Calculated properties

1. tetragonal YOs2Si2 (space group I4/mmm), neutral Os self-interstitial (Os_i), 25-atom supercell: r2SCAN+SOC near-Fermi-level density of states (DOS, window half-width ≈ 0.4 eV) 0.494 states/eV per atom
2. triclinic ordered Sn0.25Ge0.75S0.25Te0.5Se0.25 (space group P1): DFT-r2SCAN arithmetic mean of the Voigt and Reuss shear moduli 18.87 GPa, VRH Young's modulus 47.24 GPa, largest normal-mode wavenumber at the simulation cell's Brillouin-zone center 226.8 cm⁻¹, Hill-averaged Poisson ratio 0.252, longitudinal sound speed in the polycrystalline material 3.224 km/s, polycrystalline transverse sound velocity 1.857 km/s
3. monoclinic Ni8Ga2Sb (space group C2/m): DFT-PBEsol wavenumber of the lowest-lying optical phonon at the Brillouin zone centre (negative if imaginary) 109.1 cm⁻¹
4. (101) tetragonal Hf4NiSn surface (space group P4/mcc), film thickness 8.4 Å: optB86b-vdW (remark: doubtful: it includes the strain energy of another functional's geometry) specific surface energy 1.81 J/m²
5. Mo4AlGeC2 (space group P-6m2), Ga substituting for Ge, 1 in 4: DFT-PBEsol energy of substitution -0.18 eV
6. SnPt4Se10 (space group P-3m1), neutral Se-on-Pt antisite (site 2 of 2), 45-atom cell: HSE12s near-Fermi-level density of states (DOS, window half-width ≈ 0.4 eV) 0.085 states/eV per atom
7. trigonal Li2PdI6 (space group P-31m): rVV10 (remark: without LO-TO splitting) highest phonon wavenumber at q = 0 (without LO–TO splitting) 243 cm⁻¹
8. Ta5Co (space group C2/m), (100) surface, 9.6 Å film: DFT-HSE06 magnetization M 0.41 Bohr magnetons per atom